First-principles data

Formula, Symmetry, Method, Result
SrPt4ZnSb, R-3, DFT-r2SCAN, Drude plasma frequency 2.21 eV; rms band velocity at the Fermi level 4.01 ×10⁵ m/s; resistivity–mean free path product (ρλ) 43.5 ×10⁻¹⁶ Ω m²; lowest Drude plasma frequency 1.90 eV; maximum plasma frequency 2.73 eV; ρ0λ along the best axis 32.9 ×10⁻¹⁶ Ω m²
LiYbNb2O6F, I-4m2, DFT-r2SCAN, Drude plasma frequency 1.63 eV; rms band velocity at the Fermi level 1.32 ×10⁵ m/s; resistivity–mean free path product (ρλ) 63.1 ×10⁻¹⁶ Ω m²; lowest Drude plasma frequency 0.10 eV; maximum plasma frequency 1.99 eV; ρ0λ along the best axis 42.5 ×10⁻¹⁶ Ω m²
SrYPt2, Pmn21, DFT-r2SCAN, Drude plasma frequency 3.23 eV; rms band velocity at the Fermi level 5.09 ×10⁵ m/s; resistivity–mean free path product (ρλ) 25.2 ×10⁻¹⁶ Ω m²; lowest Drude plasma frequency 3.05 eV; maximum plasma frequency 3.44 eV; ρ0λ along the best axis 21.9 ×10⁻¹⁶ Ω m²
La2Pd4AgAl3, P-4m2, DFT-r2SCAN, Drude plasma frequency 4.60 eV; rms band velocity at the Fermi level 5.43 ×10⁵ m/s; resistivity–mean free path product (ρλ) 13.1 ×10⁻¹⁶ Ω m²; lowest Drude plasma frequency 3.35 eV; maximum plasma frequency 5.11 eV; ρ0λ along the best axis 10.3 ×10⁻¹⁶ Ω m²
Zr3Ru2Au, P4/mmm, DFT-r2SCAN, Drude plasma frequency 4.36 eV; rms band velocity at the Fermi level 4.75 ×10⁵ m/s; resistivity–mean free path product (ρλ) 13.3 ×10⁻¹⁶ Ω m²; lowest Drude plasma frequency 3.35 eV; maximum plasma frequency 4.78 eV; ρ0λ along the best axis 11.5 ×10⁻¹⁶ Ω m²
Sc2MnFe3, P63/mmc, DFT-r2SCAN, Drude plasma frequency 1.72 eV; rms band velocity at the Fermi level 1.50 ×10⁵ m/s; resistivity–mean free path product (ρλ) 27.3 ×10⁻¹⁶ Ω m²; lowest Drude plasma frequency 1.42 eV; maximum plasma frequency 1.85 eV; ρ0λ along the best axis 24.1 ×10⁻¹⁶ Ω m²
Mn3Fe5, Cmmm, DFT-r2SCAN, Drude plasma frequency 3.62 eV; rms band velocity at the Fermi level 3.13 ×10⁵ m/s; resistivity–mean free path product (ρλ) 12.9 ×10⁻¹⁶ Ω m²; lowest Drude plasma frequency 3.15 eV; maximum plasma frequency 4.25 eV; ρ0λ along the best axis 9.06 ×10⁻¹⁶ Ω m²
CaAg2Sn, Pmmn, DFT-r2SCAN, Drude plasma frequency 3.00 eV; rms band velocity at the Fermi level 6.02 ×10⁵ m/s; resistivity–mean free path product (ρλ) 35.1 ×10⁻¹⁶ Ω m²; lowest Drude plasma frequency 2.68 eV; maximum plasma frequency 3.43 eV; ρ0λ along the best axis 29.1 ×10⁻¹⁶ Ω m²
La3RhZn, Fmmm, DFT-r2SCAN, Drude plasma frequency 2.60 eV; rms band velocity at the Fermi level 2.97 ×10⁵ m/s; resistivity–mean free path product (ρλ) 23.3 ×10⁻¹⁶ Ω m²; lowest Drude plasma frequency 2.34 eV; maximum plasma frequency 2.95 eV; ρ0λ along the best axis 18.5 ×10⁻¹⁶ Ω m²
HfCr2Ga4, I4/mmm, DFT-r2SCAN, Drude plasma frequency 1.81 eV; rms band velocity at the Fermi level 2.98 ×10⁵ m/s; resistivity–mean free path product (ρλ) 49.8 ×10⁻¹⁶ Ω m²; lowest Drude plasma frequency 1.73 eV; maximum plasma frequency 1.85 eV; ρ0λ along the best axis 47.9 ×10⁻¹⁶ Ω m²
Sc2Pd9Zn, P4/mmm, DFT-r2SCAN, Drude plasma frequency 4.00 eV; rms band velocity at the Fermi level 3.50 ×10⁵ m/s; resistivity–mean free path product (ρλ) 12.7 ×10⁻¹⁶ Ω m²; lowest Drude plasma frequency 2.89 eV; maximum plasma frequency 4.45 eV; ρ0λ along the best axis 10.7 ×10⁻¹⁶ Ω m²
Zr3PdO, Cmcm, DFT-r2SCAN, Drude plasma frequency 2.99 eV; rms band velocity at the Fermi level 3.40 ×10⁵ m/s; resistivity–mean free path product (ρλ) 19.9 ×10⁻¹⁶ Ω m²; lowest Drude plasma frequency 2.44 eV; maximum plasma frequency 3.50 eV; ρ0λ along the best axis 15.7 ×10⁻¹⁶ Ω m²
YRh2In, P4/mmm, DFT-r2SCAN, Drude plasma frequency 3.54 eV; rms band velocity at the Fermi level 4.01 ×10⁵ m/s; resistivity–mean free path product (ρλ) 17.6 ×10⁻¹⁶ Ω m²; lowest Drude plasma frequency 2.63 eV; maximum plasma frequency 3.92 eV; ρ0λ along the best axis 14.4 ×10⁻¹⁶ Ω m²
Nb2Ni3Ga, Fmmm, DFT-r2SCAN, Drude plasma frequency 4.24 eV; rms band velocity at the Fermi level 3.99 ×10⁵ m/s; resistivity–mean free path product (ρλ) 12.3 ×10⁻¹⁶ Ω m²; lowest Drude plasma frequency 3.01 eV; maximum plasma frequency 5.91 eV; ρ0λ along the best axis 7.52 ×10⁻¹⁶ Ω m²
LaYRh2Ga2, P-3m1, DFT-r2SCAN, Drude plasma frequency 4.48 eV; rms band velocity at the Fermi level 5.37 ×10⁵ m/s; resistivity–mean free path product (ρλ) 14.1 ×10⁻¹⁶ Ω m²; lowest Drude plasma frequency 3.13 eV; maximum plasma frequency 5.02 eV; ρ0λ along the best axis 11.8 ×10⁻¹⁶ Ω m²
Sc5MgAu6, Immm, DFT-r2SCAN, Drude plasma frequency 4.65 eV; rms band velocity at the Fermi level 5.36 ×10⁵ m/s; resistivity–mean free path product (ρλ) 12.8 ×10⁻¹⁶ Ω m²; lowest Drude plasma frequency 3.96 eV; maximum plasma frequency 5.23 eV; ρ0λ along the best axis 10.2 ×10⁻¹⁶ Ω m²
SrRhPtGa2, I-4m2, DFT-r2SCAN, Drude plasma frequency 4.38 eV; rms band velocity at the Fermi level 6.12 ×10⁵ m/s; resistivity–mean free path product (ρλ) 17.1 ×10⁻¹⁶ Ω m²; lowest Drude plasma frequency 3.80 eV; maximum plasma frequency 5.36 eV; ρ0λ along the best axis 12.8 ×10⁻¹⁶ Ω m²
HfTaSi, I4/mmm, DFT-r2SCAN, Drude plasma frequency 4.38 eV; rms band velocity at the Fermi level 5.79 ×10⁵ m/s; resistivity–mean free path product (ρλ) 16.2 ×10⁻¹⁶ Ω m²; lowest Drude plasma frequency 3.73 eV; maximum plasma frequency 4.67 eV; ρ0λ along the best axis 15.0 ×10⁻¹⁶ Ω m²
CaMg6Zn6, Immm, DFT-r2SCAN, Drude plasma frequency 5.64 eV; rms band velocity at the Fermi level 8.37 ×10⁵ m/s; resistivity–mean free path product (ρλ) 13.9 ×10⁻¹⁶ Ω m²; lowest Drude plasma frequency 5.39 eV; maximum plasma frequency 6.05 eV; ρ0λ along the best axis 13.0 ×10⁻¹⁶ Ω m²
TiNbAlC, P-6m2, DFT-r2SCAN, Drude plasma frequency 3.20 eV; rms band velocity at the Fermi level 4.21 ×10⁵ m/s; resistivity–mean free path product (ρλ) 21.9 ×10⁻¹⁶ Ω m²; lowest Drude plasma frequency 2.52 eV; maximum plasma frequency 3.49 eV; ρ0λ along the best axis 20.4 ×10⁻¹⁶ Ω m²
Mn3Ge, Pm-3n, DFT-r2SCAN, Drude plasma frequency 1.90 eV; rms band velocity at the Fermi level 1.87 ×10⁵ m/s; resistivity–mean free path product (ρλ) 27.0 ×10⁻¹⁶ Ω m²
FeRuIrGe, F-43m, DFT-r2SCAN, Drude plasma frequency 4.14 eV; rms band velocity at the Fermi level 4.06 ×10⁵ m/s; resistivity–mean free path product (ρλ) 16.9 ×10⁻¹⁶ Ω m²; current spin polarization 70 %
LaMg2Al10, Fmmm, DFT-r2SCAN, Drude plasma frequency 5.97 eV; rms band velocity at the Fermi level 7.57 ×10⁵ m/s; resistivity–mean free path product (ρλ) 11.2 ×10⁻¹⁶ Ω m²; lowest Drude plasma frequency 5.46 eV; maximum plasma frequency 6.32 eV; ρ0λ along the best axis 10.2 ×10⁻¹⁶ Ω m²
Sc4TiAu5, P4/mmm, DFT-r2SCAN, Drude plasma frequency 5.21 eV; rms band velocity at the Fermi level 5.71 ×10⁵ m/s; resistivity–mean free path product (ρλ) 10.9 ×10⁻¹⁶ Ω m²; lowest Drude plasma frequency 5.00 eV; maximum plasma frequency 5.31 eV; ρ0λ along the best axis 10.4 ×10⁻¹⁶ Ω m²
Ti6PdN, P-1, DFT-r2SCAN, Drude plasma frequency 2.31 eV; rms band velocity at the Fermi level 1.93 ×10⁵ m/s; resistivity–mean free path product (ρλ) 19.3 ×10⁻¹⁶ Ω m²; lowest Drude plasma frequency 1.92 eV; maximum plasma frequency 2.62 eV; ρ0λ along the best axis 15.2 ×10⁻¹⁶ Ω m²
Tl2GeAs2Te6, P-3, r2SCAN+rVV10, Drude plasma frequency 0.41 eV; rms band velocity at the Fermi level 1.86 ×10⁵ m/s; resistivity–mean free path product (ρλ) 621 ×10⁻¹⁶ Ω m²; lowest Drude plasma frequency 0.39 eV; maximum plasma frequency 0.42 eV; ρ0λ along the best axis 581 ×10⁻¹⁶ Ω m²
Ag3Mg4F12, Im-3, DFT-r2SCAN, Drude plasma frequency 0.20 eV; rms band velocity at the Fermi level 0.12 ×10⁵ m/s; resistivity–mean free path product (ρλ) 167 ×10⁻¹⁶ Ω m²; current spin polarization -100 %
Hf6PdBi2, P-62m, DFT-r2SCAN, Drude plasma frequency 3.35 eV; rms band velocity at the Fermi level 4.23 ×10⁵ m/s; resistivity–mean free path product (ρλ) 18.9 ×10⁻¹⁶ Ω m²; lowest Drude plasma frequency 1.50 eV; maximum plasma frequency 5.40 eV; ρ0λ along the best axis 7.41 ×10⁻¹⁶ Ω m²
NiZr6Br15, Im-3m, r2SCAN+rVV10, Drude plasma frequency 0.94 eV; rms band velocity at the Fermi level 1.48 ×10⁵ m/s; resistivity–mean free path product (ρλ) 86.0 ×10⁻¹⁶ Ω m²; current spin polarization 99 %
Sc5Mg4Rh, P4/mmm, DFT-r2SCAN, Drude plasma frequency 3.62 eV; rms band velocity at the Fermi level 3.69 ×10⁵ m/s; resistivity–mean free path product (ρλ) 15.2 ×10⁻¹⁶ Ω m²; lowest Drude plasma frequency 3.46 eV; maximum plasma frequency 3.69 eV; ρ0λ along the best axis 14.9 ×10⁻¹⁶ Ω m²
La5Sn2O12, C2/m, DFT-r2SCAN, Drude plasma frequency 0.62 eV; rms band velocity at the Fermi level 0.65 ×10⁵ m/s; resistivity–mean free path product (ρλ) 94.0 ×10⁻¹⁶ Ω m²; lowest Drude plasma frequency 0.48 eV; maximum plasma frequency 0.73 eV; ρ0λ along the best axis 73.0 ×10⁻¹⁶ Ω m²
NaV2Cl6, C2/m, r2SCAN+U, Drude plasma frequency 0.37 eV; rms band velocity at the Fermi level 0.76 ×10⁵ m/s; resistivity–mean free path product (ρλ) 290 ×10⁻¹⁶ Ω m²; lowest Drude plasma frequency 0.13 eV; maximum plasma frequency 0.54 eV; ρ0λ along the best axis 144 ×10⁻¹⁶ Ω m²